gallium monoarsenide (GaAs), Mo replacing Ga, net magnetization 2 μB (q = +1), 1 μB (q = 0) by HSE06 hybrid DFT (remark: the spin is unsure; such values missed their lab check) -> PL band width W(0 K) for electron capture by the +1 state 0.10 eV, free-to-bound emission linewidth at 0 K (hole capture in charge state 0) 0.10 eV
4H-carborundum (space group P63mc), pair made of As replacing Si and Sc replacing Si, at the h site of Si and the k site of Si, spin moment 1 μB in charge state +1 and 0 μB in charge state 0 by HISS (remark: such values missed their lab check) -> PL band width W(0 K) for electron capture by the +1 state 0.44 eV
monoclinic hafnium(IV) oxide (space group P21/c), pair made of Ca replacing Hf and the O vacancy, 3-coordinate O site, mean O–Hf bond length 2.08 Å, spin-only moments 0 μB (charge +2) and 1 μB (charge +1), charge +1 in a higher-lying local minimum by HISS (remark: one charge is never the lowest (negative U); the host also self-traps holes; such values missed their lab check) -> free-to-bound emission linewidth at 0 K (hole capture in charge state +1) 0.52 eV
β-trisilicon tetranitride, pair made of C replacing N and the H interstitial, 3-coordinate N site, mean N–Si bond length 1.74 Å, spin-only moments 1 μB (charge -1) and 0 μB (charge -2), charge -2 in a higher-lying local minimum by DD-r²SCAN (remark: one charge is never the lowest (negative U); the pair isn't bound at some charges; such values missed their lab check) -> free-to-bound emission linewidth at 0 K (hole capture in charge state -2) 0.81 eV
aluminium nitride (AlN), As replacing Al, net magnetization 0 μB (q = 0), 1 μB (q = -1) by HISS (remark: one charge is never the lowest (negative U); such values missed their lab check) -> free-to-bound emission linewidth at 0 K (hole capture in charge state -1) 0.57 eV
alpha-quartz silicon(IV) oxide, pair made of C replacing Si and F replacing O, spin magnetic moments of 1 and 0 μB in charge states 0 and -1, respectively, metastable in charge state -1 by HISS (remark: it has rearranged away from the named sites; such values missed their lab check) -> free-to-bound emission linewidth at 0 K (hole capture in charge state -1) 0.84 eV
α-aluminum(III) oxide (space group R-3c), W interstitial, spin magnetic moments of 1 and 2 μB in charge states +3 and +2, respectively, metastable in charge state +3 by HSE06 hybrid DFT (remark: one charge is never the lowest (negative U); the same atoms are lower as another defect; such values missed their lab check) -> PL band width W(0 K) for electron capture by the +3 state 0.76 eV, free-to-bound emission linewidth at 0 K (hole capture in charge state +2) 0.74 eV
diamond cubic Si (space group Fd-3m), Ge on Si's site next to Se on Si's site, net spin 1 μB at charge +1 and 0 μB at charge 0 by DD-r²SCAN (remark: such values missed their lab check) -> PL band width W(0 K) for electron capture by the +1 state 0.06 eV, free-to-bound emission linewidth at 0 K (hole capture in charge state 0) 0.06 eV
rhombohedral perovskite lanthanum aluminium oxide, Co replacing Al, spin magnetic moments of 0 and 1 μB in charge states 0 and -1, respectively, metastable in charge state -1 by DD-r²SCAN (remark: a lower electronic state was found; such values missed their lab check) -> PL band width W(0 K) for electron capture by the 0 state 0.70 eV, free-to-bound emission linewidth at 0 K (hole capture in charge state -1) 0.65 eV
hexagonal La2O3 (space group P-3m1), Ti on La's site, net spin 1 μB at charge 0 and 0 μB at charge -1, in a metastable form at charge 0 by HISS (remark: the spin is unsure; a lower electronic state was found; one vibration describes it poorly; the host also self-traps holes; such values missed their lab check) -> free-to-bound emission linewidth at 0 K (hole capture in charge state -1) 0.38 eV
gallium mononitride (GaN), pair made of Zn replacing Ga and the Ga vacancy, spin magnetic moments of 2 and 3 μB in charge states 0 and -1, respectively, metastable in charge state 0 by HSE06 hybrid DFT (remark: the same atoms are lower as another defect; may be a broken-symmetry spin state; the spin is unsure; such values missed their lab check) -> free-to-bound emission linewidth at 0 K (hole capture in charge state -1) 0.38 eV
tetragonal SrTiO3 (space group I4/mcm), Co on Ti's site, net spin 4 μB at charge -1 and 3 μB at charge -2 by r2SCAN meta-GGA (remark: the spin is unsure; a lower electronic state was found; depends on the cell's size; may include a distortion of the host itself; such values missed their lab check) -> free-to-bound emission linewidth at 0 K (hole capture in charge state -2) 0.45 eV
InGaZnO4 (space group P2/m), Hf on In's site next to a vacancy of Ga, with its cations ordered, on the In site with 6 O neighbours at a mean 2.19 Å, net spin 2 μB at charge 0 and 1 μB at charge -1 by r2SCAN meta-GGA (remark: one charge is never the lowest (negative U); such values missed their lab check) -> PL band width W(0 K) for electron capture by the 0 state 0.35 eV
magnesium monoxide (MgO), Ni replacing Mg, net magnetization 2 μB (q = 0), 1 μB (q = -1) by DD-r²SCAN (remark: such values missed their lab check) -> free-to-bound emission linewidth at 0 K (hole capture in charge state -1) 0.76 eV
HfZrO4 (space group Pc), S on O's site, on the O site with 2 Hf + 1 Zr neighbours at a mean 2.11 Å, net spin 1 μB at charge +3 and 0 μB at charge +2, in a metastable form at charge +3 by DD-r²SCAN (remark: one charge is never the lowest (negative U); such values missed their lab check) -> PL band width W(0 K) for electron capture by the +3 state 0.60 eV
zinc monoxide (ZnO), Au replacing Zn, net magnetization 1 μB (q = +2), 0 μB (q = +1) by DD-r²SCAN (remark: such values missed their lab check) -> PL band width W(0 K) for electron capture by the +2 state 0.41 eV
cuprite red copper oxide, Mg replacing Cu, spin magnetic moments of 1 and 0 μB in charge states 0 and -1, respectively, metastable in charge state -1 by DD-r²SCAN (remark: it has rearranged away from the named sites; such values missed their lab check) -> free-to-bound emission linewidth at 0 K (hole capture in charge state -1) 0.13 eV
bixbyite diindium trioxide, pair made of Zn replacing In and the In vacancy, In sites with 6 O ligands, mean bond length 2.18 Å, and 6 O ligands, mean bond length 2.19 Å, net spin moment 3 μB when the charge is +1 and 2 μB when it is 0 by HISS (remark: the same atoms are lower as another defect; the spin is unsure; such values missed their lab check) -> PL band width W(0 K) for electron capture by the +1 state 0.50 eV
cadmium(II) telluride (CdTe), Mo replacing Cd, net magnetization 3 μB (q = +1), 4 μB (q = 0) by HSE06 hybrid DFT (remark: such values missed their lab check) -> PL band width W(0 K) for electron capture by the +1 state 0.12 eV, free-to-bound emission linewidth at 0 K (hole capture in charge state 0) 0.13 eV
m-zirconium(IV) oxide, Ir replacing Zr, net magnetization 1 μB (q = 0), 0 μB (q = -1) by r2SCAN meta-GGA (remark: the host also self-traps holes; such values missed their lab check) -> free-to-bound emission linewidth at 0 K (hole capture in charge state -1) 0.47 eV
monoclinic gallium sesquioxide, vanadium replacing Ga, Ga site in a shell of 6 O, mean radius 2.00 Å, charge states +1 and 0 with net moments of 1 μB and 2 μB respectively by HSE06 hybrid DFT (remark: the host also self-traps holes; such values missed their lab check) -> free-to-bound emission linewidth at 0 K (hole capture in charge state 0) 0.57 eV
carbon (C) (space group Fd-3m), Cr at a substitutional site, net magnetization 2 μB (q = 0), 1 μB (q = -1) by HISS (remark: such values missed their lab check) -> PL band width W(0 K) for electron capture by the 0 state 0.12 eV, free-to-bound emission linewidth at 0 K (hole capture in charge state -1) 0.12 eV
cubic boron monoarsenide, Ti replacing B, spin magnetic moments of 0 and 1 μB in charge states +1 and 0, respectively, metastable in charge state 0 by HISS (remark: it has rearranged away from the named sites; such values missed their lab check) -> free-to-bound emission linewidth at 0 K (hole capture in charge state 0) 0.14 eV
cubic Y2O3 (space group Ia-3), N on O's site, net spin 1 μB at charge +2 and 0 μB at charge +1 by DD-r²SCAN (remark: one charge is never the lowest (negative U); the spin is unsure; such values missed their lab check) -> PL band width W(0 K) for electron capture by the +2 state 0.60 eV
rutile SnO2 (space group P42/mnm), Cd on Sn's site, net spin 3 μB at charge +1 and 2 μB at charge 0, in a metastable form at charge 0 by HISS (remark: such values missed their lab check) -> PL band width W(0 K) for electron capture by the +1 state 0.51 eV
cubic Sc2O3 (space group Ia-3), F on O's site, net spin 1 μB at charge 0 and 0 μB at charge -1 by HSE06 hybrid DFT (remark: such values missed their lab check) -> free-to-bound emission linewidth at 0 K (hole capture in charge state -1) 0.56 eV